orthorhombic Br2Cl2MgNaRb (space group Pmc21), temperature: 300 / r2SCAN / c-axis lattice thermal conductivity at 300 K from the Boltzmann transport equation with r2SCAN 0.53 W/mK